Simulation summary

With r2SCAN+rVV10, we obtain for a-Ti20Zr13.3O66.7 (remark: a learned potential made the glass) a mean Born charge (O) of -2.62 e, a mean Born charge (Ti) of 5.05 e and a mean Born charge (Zr) of 5.50 e.
Calculations on a-Ti12.8Hf10.1Zr6.2Nb3.6O67.3 with r2SCAN+rVV10 (remark: a learned potential made the glass) yield a mean Born charge (Hf) of 5.28 e, a mean Born charge (Nb) of 6.05 e, a mean Born charge (O) of -2.54 e, a mean Born charge (Ti) of 4.94 e and a mean Born charge (Zr) of 5.31 e.